Calculated properties

Calculations on the band of the symmetric C-H stretch of CH2 bonded to two C (mixed with the C-H stretch of CH bonded to two C and Ir; the higher in wavenumber of 2 such; 2 modes per cell) at the reacting site after the step O-H* + Ir(EtCp)(cod) → O-Ir(cod)* + EtCpH (cod = 1,5-cyclooctadiene) on Q³ α-cristobalite SiO2(101) surface (4.9 SiOH nm⁻²) (computational cell 1.6 nm² in area) with DFT (PBEsol) (remark: not checked against measurements; another conformer than in r2SCAN+rVV10; the product may have lower forms) yield a per-cell infrared absorption intensity for light polarized normal to the surface of 40 km/mol.
Calculations on the band of the antisymmetric deformation of CH3 bonded to O (2 modes per cell) at the reacting site before the step OMe* + H* → MeOH (earlier: MeOH dissociates at a bond to H) on Mo(110) with no preadsorbed species (computational cell 1.1 nm² in area) with rev-vdW-DF2 (remark: not checked against measurements) yield a per-cell infrared absorption intensity for light polarized normal to the surface of 0.1 km/mol.
Calculations on the band of the Ru-C stretch of C bonded to O and Ru (one mode per cell) at the reacting site after the step Ru(dmbd)(CO)3 → Ru(dmbd)(CO)2* + CO (dmbd = 2,3-dimethylbutadiene) on α-Al2O3(0001) (hydroxylated, bridging OH: 15.3 nm⁻²) (computational cell 1.4 nm² in area) with DFT (PBEsol) (remark: not checked against measurements; the product may have lower forms; less sure, as it couples to atoms that were held) yield a per-cell infrared absorption intensity for light polarized normal to the surface of 3.5 km/mol.
With DFT (PBEsol), we obtain for the band of the symmetric C-H stretch of CH3 bonded to Ge (one mode per cell) at the reacting site after the step SiH3CH3(g) → SiH3* + CH3* (at neighbouring atoms of two dimers in one row (bare Ge and bare Ge)) on Si(001)-(2×1):H surface (termination intact outside the sites involved) (computational cell 2.4 nm² in area) (remark: not checked against measurements; the product may have lower forms) a per-cell infrared absorption intensity for light polarized normal to the surface of 1.9 km/mol.
With r2SCAN+rVV10, we obtain for the band of the antisymmetric C-H stretch of CH3 bonded to C (4 modes per cell) at the reacting site after the step Ru(dmbd)(CO)3 → Ru(dmbd)(CO)2* + CO (dmbd = 2,3-dimethylbutadiene) on (0001) surface of β-Si3N4 bearing 6.0 NH2 and 6.0 NH per square nanometer (computational cell 1.5 nm² in area) (remark: not checked against measurements; the product may have lower forms) a per-cell infrared absorption intensity for light polarized normal to the surface of 13 km/mol.
With DFT (PBEsol), we obtain for the band of the bend of OH bonded to Hf and Mo (mixed with the Hf-O stretch of OH bonded to Hf and Mo; the lower in wavenumber of 2 such; one mode per cell) at the reacting site after the step O-MoF5* + H2O → O-MoF4(OH)* + HF (earlier: MoF6 binds at O-H and loses F as HF) on hydroxylated m-HfO2(-111) (2.3 terminal OH and 2.3 μ-OH per nm²) (computational cell 1.3 nm² in area) (remark: not checked against measurements; other bonds also changed, which the equation doesn't show; the product may have lower forms; less sure, as it couples to atoms that were held; rough, from few k-points) an infrared band strength per cell, summed over the two in-plane axes of 150 km/mol.
With r2SCAN+rVV10, we obtain for the band of the symmetric Ru-Si stretch of SiH bonded to three Ru (one mode per cell) at the reacting site before the step SiH2* → SiH* + H* (earlier: SiH4 dissociates at its bond to H, then the fragment gives H to the face) on bare Ru(0001) (1.0 nm² cell) (remark: not checked against measurements; one H had left the Si atom beforehand, which the equation doesn't show) a per-cell infrared absorption intensity for light polarized normal to the surface of 2.8 km/mol.